La2FeScSe6 in Fm-3m, under 3 GPa pressure by DFT-r2SCAN -> magnetization M 0.10 μB per atom